Simulation summary

With r2SCAN, we obtain for a dilute Ag solute in Zr5Si4 [P41212] a heat of solution of Ag of 1.13 eV, a heat of solution of Ag at saturation of 1.13 eV and a change of volume by one atom of Ag of -5.1 Å³.
With r2SCAN, we obtain for a dilute Ag solute in alpha-WB [I41/amd] a heat of solution of Ag of 2.99 eV, a heat of solution of Ag at saturation of 2.99 eV and a change of volume by one atom of Ag of 2.6 Å³.
Calculations on a dilute Ag solute in Ti8C2N [C2/m] with r2SCAN yield a heat of solution of Ag of 2.11 eV, a heat of solution of Ag at saturation of 2.24 eV and a change of volume by one atom of Ag of 0.2 Å³.
With r2SCAN, we obtain for a dilute Ag solute in Ta5N6 [P63/mcm] a heat of solution of Ag of 1.87 eV, a heat of solution of Ag at saturation of 1.87 eV and a change of volume by one atom of Ag of 4.1 Å³.
With r2SCAN, we obtain for a dilute Ag solute in N2ScTi [R-3m] a heat of solution of Ag of 2.99 eV, a heat of solution of Ag at saturation of 2.99 eV and a change of volume by one atom of Ag of 3.8 Å³.
With r2SCAN, we obtain for a dilute Ag solute in HfN2Ti [R-3m] a heat of solution of Ag of 2.84 eV, a heat of solution of Ag at saturation of 2.84 eV and a change of volume by one atom of Ag of 1.9 Å³.
With r2SCAN, we obtain for a dilute Ag solute in NbTaW [Fmm2] a heat of solution of Ag of 1.42 eV, a heat of solution of Ag at saturation of 1.42 eV and a change of volume by one atom of Ag of -0.6 Å³.
Calculations on a dilute Ag solute in A15 GeNb3 with r2SCAN yield a heat of solution of Ag of 0.59 eV, a heat of solution of Ag at saturation of 0.59 eV and a change of volume by one atom of Ag of 3.7 Å³.
With r2SCAN, we obtain for a dilute Ag solute in hexagonal B2Nb a heat of solution of Ag of 2.95 eV, a heat of solution of Ag at saturation of 2.95 eV and a change of volume by one atom of Ag of 2.8 Å³.
Calculations on a dilute Ag solute in C2TaTi2 [C2/c] with r2SCAN yield a heat of solution of Ag of 3.64 eV, a heat of solution of Ag at saturation of 3.64 eV and a change of volume by one atom of Ag of 0.5 Å³.
With r2SCAN, we obtain for a dilute Ag solute in CoFe2Sn [F-43m] a heat of solution of Ag of 0.50 eV, a heat of solution of Ag at saturation of 0.50 eV and a change of volume by one atom of Ag of 9.4 Å³.